## Hg2CdTe3 (space group R3m)
DFT-HSE06 results
calculated band gap: 0.36 eV

## Cs2BeCo2Se4 (space group P42/nnm)
a study of an altermagnet's splitting in HSE06 (with r2SCAN's k-mesh correction) results
remark: from a coarse k-mesh
mean altermagnetic splitting in HSE06: 0.126 eV